Calculated properties

formula; symmetry; functional; result
YRu3Ni2; P6/mmm; DFT-PBEsol; volume 15.0 Å³/atom
discandium carbide; P3̄m1, trigonal; PET-OMAD-S (machine-learned potential); formation energy -0.47 eV/atom